Computed values

formula, space group, system, functional, remark, result
mercuric sulfide, "Pmn2_1, No. 31", -, DFT (PBEsol), -, median energy of the optical transitions 3.336 eV
ZnCsAs, "P-6m2, No. 187", "neutral V_Cs defect, supercell size: 36 atoms, reference: pure elements", DFT (PBEsol), doubtful, formation energy 1.62 eV
PoSbI, C2/m, "Te substituting for I, 1 in 12", r2SCAN+D4, doubtful: it includes the strain energy of another functional's geometry, substitution energy 1.39 eV
Bi2Sb2S3Te3, -, "Pb_Bi defect in a sheet, 1 in every 4 substituted", DFT (r2SCAN), doubtful, net spin moment of the cell 1 μB; largest spin moment on one atom 0.137 μB
V2NbTa3C6, "P3m1, No. 156", -, rev-vdW-DF2, -, density of states within about 0.4 eV of the Fermi level 0.414 states/eV per atom
CdSnSrSb2, "Cmc2_1, No. 36", -, DFT (r2SCAN), -, formation energy -0.49 eV per atom
Pt8V(110) slab, "I4/mmm, No. 139", 17.6 Å thick film, DFT (r2SCAN), -, surface energy 1.88 J/m²
δ-AuSn, P63/mmc, "Si substituting for Sn, 6.25% Si", SCAN, -, density of states within about 0.4 eV of the Fermi level 0.300 states/eV per atom
MnVRb2F6, "Fm-3m, No. 225", "Zr_V defect, 1 in every 4 substituted", hybrid DFT (HSE06), -, calculated widest gap near the Fermi level 2.521 eV; net spin moment of the cell 9 μB; largest spin moment on one atom 4.196 μB
Ni3PtFeMn, "P4mm, No. 99", -, DFT (PBEsol), -, transverse speed of sound in a polycrystal 2.603 km/s; elastic Debye temperature 380.9 K
Mo3Ti5, "P4/mmm, No. 123", -, DFT (r2SCAN), -, formation energy -0.04 eV per atom
Cu2CdSiS4, Pmn21, "Mn substituting for Si, 1 in 4", hybrid DFT (HSE06), -, substitution energy 1.60 eV
Fe2CoPt2Ni3, P4mm, "neutral Fe vacancy (next to 8 Ni and 4 Pt), 32-atom cell", r2SCAN+rVV10, -, density of states within about 0.4 eV of the Fermi level 0.665 states/eV per atom; spin polarisation near the Fermi level -51.03 %; net spin moment of the cell 41.13 μB; largest spin moment on one atom 3.301 μB
Ti3ZrS4Se4, -, two-dimensional crystal, DFT (PBEsol), doubtful: the cell and its end members may not have kept one structure, energy of mixing from TiSSe and ZrSSe as such sheets 16.54 meV/atom
GaAgMg2Se4(100) slab, "I-42m, No. 121", 11.9 Å thick film, PET-OMat-S (machine-learned potential), -, surface energy 0.60 J/m²
Mg6Se4TeS, "Cm, No. 8", -, DFT (r2SCAN), -, volume 26.7 Å³ per atom